Computed values

Compound	Symmetry	Theory	Static dielectric constant ε0
Al2MgSe4	I-4	r²SCAN and r²SCAN+rVV10	7.4
AgNbRb2S4	Fddd	r²SCAN and r²SCAN+rVV10	6.7
hexagonal cesium cadmium trichloride	P63/mmc	r²SCAN and r²SCAN+rVV10	8.5
Ag2HgS4Si	Pmn21	r2SCAN	13.1
stannite CuGaS4Zn2	-	r2SCAN	9.0
Al2CaP4Sr2	C2/m	r2SCAN	16.1
BaBi2Sr2	P-3m1	r²SCAN and r²SCAN+rVV10	13.9
ordered Ba0.75Sr2.25AlO4F	P422	r2SCAN	14.7
CsCrV2O7	P2/c	r²SCAN+U and HSE06	12.9
Cu2SO4	Fddd	r²SCAN and r²SCAN+rVV10	7.7
BiO6Y3	R-3	r2SCAN	26.1
BN4PSi	R3	r2SCAN	6.4
Lu6O17Si4	P2/c	r2SCAN	9.7
LaO2SSc	P4mm	r2SCAN	13.5
Gd5Y11O24	P1	r²SCAN and HSE06	13.0
NaTbO2	I41/amd	r2SCAN	19.2
Rb2PO3F	Pnma	r2SCAN	6.0
F8Mn2Zr	I-4	r²SCAN+U and HSE06	12.4
BaLaGa3O7	Cmm2	r2SCAN	11.7
Al2CTe	I-42d	r2SCAN	12.8
B2K3Nb3O12	P31m	r2SCAN	23.2
ordered Sn0.25Ge0.5Si0.25	I-42d	r2SCAN	16.5
HfP2S6	Fdd2	r²SCAN and r²SCAN+rVV10	7.6
CaO11P2Ta2	C2/c	r2SCAN	15.3